{"formula": "GeAsSe", "sg": "R-3m, No. 166", "xc": "r2SCAN with spin-orbit coupling", "E_inv (r2SCAN, negative for inverted bands) [eV]": -0.52}